{"compound": "hydrogen interstitial in a-Ga2O3", "method": "HISS", "remark": "a learned potential made the glass; leaves out levels buried in the valence band", "standard deviation among sites of the filled Kohn-Sham level of hydrogen, charge state -1 [eV]": 0.28}